{"formula": "ruthenium monoboride (RuB)", "sg": "P6̄m2", "case": "magnesium incorporated on the ruthenium sublattice (MgRu), 1/18 substitution", "xc": "r2SCAN", "ΔE_sub [eV]": 2.4}